Computed values

formula & system & method & remark & theoretical mean energy of the third-lowest majority-spin impurity band in the gap above the valence band edge [eV] & theoretical bottom of the third-lowest majority-spin impurity band in the gap (above the valence band edge) [eV] & theoretical top of the third-lowest majority-spin impurity band in the gap (above the valence band edge) [eV] & occupation of the third-lowest majority-spin in-gap impurity band [%] & share on Mn of the third-lowest majority-spin impurity band in the gap [%] & share on Mn's neighbors of the third-lowest majority-spin impurity band in the gap [%] \\
\hline
monoclinic β-Ga$_{2}$O$_{3}$ (C2/m) with 4.17% of the Ga atoms replaced by Mn (1.6×10²¹ cm⁻³) & periodic neutral impurity centers of C$_{1h}$ symmetry, 6 O in the first coordination shell, pristine r2SCAN lattice vectors, non-SOC calculation & TASK on r2SCAN geometries & not checked against measurements; another form is close in energy, and other methods may prefer it & 2.44 & 2.37 & 2.50 & 0.0 & 61 & 31 \\